| formula | symmetry | case | theory | remark | result |
|---|---|---|---|---|---|
| α-quartz SiO2 | P3221 | Ge on Si's site next to interstitial Cu, in its lowest form at each charge | r2SCAN | not checked against measurements | relaxation volume of the defect with charge +2, electron chemical potential at the VBM 3.7 Å³; relaxation volume in charge state +2 with the Fermi level at the conduction band minimum 33.5 Å³ |
| lone Sn ad-atom on Mg(0001) | - | - | transition-state theory on RPBE | the same calculation in r2SCAN+rVV10 missed its lab check on barriers; the prefactor is assumed, and may be tenfold off; only a scale, as the barrier is under 3 kT | rate constant k$_{hop}$(25 °C) per path, easiest direction 9.6e+11 s⁻¹; rate constant k$_{hop}$(100 °C) per path, easiest direction 1.7e+12 s⁻¹; rate constant k$_{hop}$(250 °C) per path, easiest direction 3.8e+12 s⁻¹; rate constant k$_{hop}$(400 °C) per path, easiest direction 6.1e+12 s⁻¹ |
| cleavage of H$_2$O$_2$* to 2 OH* on Ir(111) at 1.9 EtCp nm⁻² precoverage | - | slab area 1.61 × 10⁻¹⁴ cm² per cell | rev-vdW-DF2 | this method missed its lab check on clean surfaces' barriers; it binds differently on the clean surface; the clean surface's cell may differ in width | E$_{TS}$(covered) − E$_{TS}$(clean), both relative to the gas phase -0.11 eV |
| ferroelectric orthorhombic hafnium(IV) oxide | - | $\mathrm{Y_{Hf}}$-$\mathrm{V_{O}}$, charge 0, spin 1/2, on the O site with 3 Hf at a mean 2.10 Å, about C1 symmetry, nucleus: Hf with 6 O at 2.03 to 2.20 Å, with the most spin | r2SCAN on HSE06 geometries | the electron may be partly the host's own | Voronoi spin population of the atom 0.243 electrons |
| Si(111) slab with I surface coverage of 3.9 atoms per square nanometre, built from the bare (2×2) surface with adatoms and rest atoms | - | reaction I(g) → I(surface), periodic surface cell, 1.53 nm² in area | HSE06//r2SCAN+rVV10 | r2SCAN+rVV10 missed its lab check on metals; a rebuilt layer, which a real surface needn't reach | cumulative average reaction energy up to this coverage, starting from zero -2.93 eV |
| abstraction reaction RhCl(CO)$_2$ + GeH$_3$ → Rh(CO)$_2$ + GeH$_3$Cl in the gas phase | - | - | transition-state theory with Eckart tunneling on PBE0-D3(BJ)//ωB97X-D3(BJ) | not checked against measurements; in ωB97M-V at 300 °C it's limited by collisions, so only an upper bound; overstated, as the saddle lies below the reactants | log10 rate constant (cm3 molecule-1 s-1, 100 °C, high-P limit) -9.5; log10 rate constant (cm3 molecule-1 s-1, 200 °C, high-P limit) -9.5; log10 rate constant (cm3 molecule-1 s-1, 300 °C, high-P limit) -9.4; log10 rate constant (cm3 molecule-1 s-1, 400 °C, high-P limit) -9.4 |
| 0.5 ML O(3-fold hollow)/W(110)-(2×1) | - | surface W atom (bonded to H, 2 O and 10 W; 1.1 Å below the adsorbate-free surface's top heavy atom) beside the adsorbed product of the step N2H4 → NHNH2* + H* (N2H4 dissociates at a bond to H), adsorption density 0.88 nm⁻² | PBEsol ΔSCF on r2SCAN+rVV10 geometries | its lab check passed, but had no case like this; the product may have lower forms | W 4f7/2 core-level binding energy (CLBE, Fermi-level reference, aligned to one measured peak) 31.77 eV; XPS chemical shift of W 4f7/2 from the substrate component 0.38 eV |
| substitutional nitrogen (N_O) near the interface in an amorphous HfO$_2$-on-SiO$_2$ stack, both layers amorphous | - | d = 1.3 Å from interface 1 into a-HfO$_2$, local coordination 3 × Hf | HSE06 | one site in one model; a metastable level; a nearby site is lower; a lower state of another sort isn't counted; includes a wider rearrangement of the stack; not converged with the cell's size; an unsure charge correction; this method missed its lab check | Fermi level above the amorphous SiO$_2$ VBM at which charge states +4 and +3 have equal formation energy 2.52 eV; depth of the (+4/+3) defect level below the conduction band edge of amorphous SiO$_2$ 4.95 eV |
| (111) facet of BaF$_2$ | - | reaction Ba* + 2 F* + C2H6(g) → Ba vacancy + BaF(C2H5)(g) + HF(g) at a top Ba atom (originally bonded to 7 F), periodic surface cell, 1.48 nm² in area | rev-vdW-DF2//r2SCAN+rVV10 | r2SCAN+rVV10 missed its lab check on which materials etch | energy of the overall reaction per atom removed 8.37 eV |
| O vacancy near the interface of SiO$_2$ on polar Al$_{0.25}$Ga$_{0.75}$N surfaces | - | 4.4 Å on the a-SiO$_2$ side of interface 1, Al$_{0.25}$Ga$_{0.75}$N(0001) metal face, site bonded to 2 Si atoms | HSE06 | one site in one model; this method missed its lab check | Fermi contact coupling of 29Si at the atom carrying the most spin, charge state +1 -1207.9 MHz |
| rutile TiO$_2$ codoped with 2 In_Ti and 1 W_Ti per 16 f.u. | - | lowest in energy of the arrangements tried, cell shape and volume relaxed, space group P1 | r2SCAN+rVV10 | not checked against measurements; the rutile cell can't hold a distortion that may lower it | average Ti bond length 1.949 Å; shortest Ti bond length 1.840 Å; effective number of neighbours coordinating titanium 5.7; maximum deviation of titanium from its ideal crystallographic position 0.17 Å; average In bond length 2.125 Å; shortest In bond length 2.107 Å |
| single Ca atom on freestanding pristine monolayer 1T-ZrS$_2$ | - | - | rev-vdW-DF2 on r2SCAN+rVV10 geometries | the same calculation in r2SCAN+rVV10 missed its lab check | adsorption energy at the most stable site, relative to the isolated atom (positive = bound) 3.87 eV |